DFT results

| crystal | space group | system | method | remark | mean outward displacement of first-shell atoms from the defect site [Å] | maximum atomic displacement in the host lattice [Å] |
|---|---|---|---|---|---|---|
| Mn3Fe8Si5 | Pm-3m | neutral Si vacancy (site 2 of 3), 32-atom cell | r2SCAN | doubtful | -0.025 | 0.025 |
| Y2Ni2Te | P-6m2 | neutral Te vacancy, 35-atom cell | r2SCAN | - | 0.052 | 0.079 |
| Ge₉Si₂C | P3m1 | point defect V(Ge)⁰ (site 2 of 9), 48-atom cell | r2SCAN | - | -0.204 | 0.429 |
| ordered Na₀.₅Li₀.₅BaH₃ | P4/mmm | point defect Na(Li)⁰, 40-atom cell | r2SCAN | - | 0.123 | 0.144 |
| ordered BaHf₀.₇₅Ti₀.₂₅O₃ | Amm2 | point defect V(O)⁰ (site 1 of 5), 40-atom cell | PBEsol | - | 0.055 | 0.059 |
| Ga3Al3N5P | Pm | neutral N vacancy (site 4 of 5), 24-atom cell | r2SCAN | - | -0.018 | 0.244 |
| GaAl5As3Sb3 | Pm | neutral Sb vacancy (site 2 of 3), 24-atom cell | r2SCAN | - | -0.211 | 0.692 |
| Ti2Ir2NiCuAl2 | P-4m2 | neutral Ti-on-Cu antisite, 32-atom cell | r2SCAN | - | 0.042 | 0.065 |